Computed values

Q: What does rVV10 give for ScMg2As2 (P-3m1) ((10-10) plane strained biaxially by -3%)?
A: The electronic density of states near the Fermi level (within about 0.2 eV) is 0.476 states/eV per atom, the elastic strain energy is 12.50 meV/atom and the mean biaxial stress (tension positive) is -3.078 GPa.

Q: What does GGA-PBEsol give for BiZn2CdSb (P-3m1) ((0001) plane strained biaxially by -1%)?
A: The electronic density of states near the Fermi level (within about 0.2 eV) is 0.346 states/eV per atom, the elastic strain energy is 1.659 meV/atom and the mean biaxial stress (tension positive) is -0.975 GPa.

Task: estimate the vdW-DF-cx result for CoNi2Se4 (C2/m) (-0.5% biaxial strain in the (010) plane).
Answer: electronic density of states near the Fermi level (within about 0.2 eV) 0.654 states/eV per atom

Q: What does LDA give for PdZrSi (P63mc)?
A: The electronic density of states near the Fermi level (within about 0.2 eV) is 0.279 states/eV per atom.

Q: What does BEEF-vdW give for Sc3MgC (Cmmm) (remark: doubtful: the average over energy may be far from the value at the Fermi level itself, and can even change the other way)?
A: The electronic density of states near the Fermi level (within about 0.2 eV) is 1.202 states/eV per atom.

Task: estimate the r²SCAN result for Ru2BaAsP (I4mm).
Answer: electronic density of states near the Fermi level (within about 0.2 eV) 0.338 states/eV per atom, polycrystalline shear modulus in the Voigt-Reuss-Hill approximation 47.20 GPa, Hill-averaged Young's modulus 120.7 GPa, elastic modulus C11 191.3 GPa, elastic modulus C12 81.95 GPa and elastic modulus C13 57.25 GPa

Task: estimate the LDA (VWN) result for AuSrAs (P-6m2) ((0001) plane strained biaxially by +1.2%).
Answer: electronic density of states near the Fermi level (within about 0.2 eV) 0.219 states/eV per atom and Fermi-surface average of vF 3.690 10⁵ m/s

Q: What does LDA give for Ga4NP2As (P3m1) (under an applied pressure of 7.5 GPa)?
A: The electronic density of states near the Fermi level (within about 0.2 eV) is 0.057 states/eV per atom.

Task: estimate the GGA-PBEsol result for Ni3Nb5 (P4/mmm).
Answer: electronic density of states near the Fermi level (within about 0.2 eV) 0.836 states/eV per atom

Task: estimate the OFR2 result for UFeS3 (Cmcm).
Answer: electronic density of states near the Fermi level (within about 0.2 eV) 0.688 states/eV per atom, spin polarisation near the Fermi level 96.64 % and maximum spin magnetic moment on a single atom 1.892 Bohr magnetons

Task: estimate the r2SCAN+SOC result for Lu4SbSe3 (I4/mmm).
Answer: electronic density of states near the Fermi level (within about 0.2 eV) 0.423 states/eV per atom

Q: What does SG4 give for Ag5Sc (C2/m) ((010) plane strained biaxially by -1%)?
A: The electronic density of states near the Fermi level (within about 0.2 eV) is 0.473 states/eV per atom.

Task: estimate the PBEsol+SOC result for PtCo3Y4 (P4/mmm).
Answer: electronic density of states near the Fermi level (within about 0.2 eV) 0.514 states/eV per atom, maximum spin magnetic moment on a single atom 0.715 Bohr magnetons and magnitude of the largest atomic orbital magnetic moment 0.053 Bohr magnetons

Q: What does WC give for HfPd8 (I4/mmm)?
A: The electronic density of states near the Fermi level (within about 0.2 eV) is 0.935 states/eV per atom.

Task: estimate the HSE result for CoHf3O (Cmcm).
Answer: electronic density of states near the Fermi level (within about 0.2 eV) 0.342 states/eV per atom

Q: What does HSE give for CoNiAgCu (Pmm2)?
A: The electronic density of states near the Fermi level (within about 0.2 eV) is 0.308 states/eV per atom, the spin polarisation near the Fermi level is -33.99 % and the maximum spin magnetic moment on a single atom is 2.186 Bohr magnetons.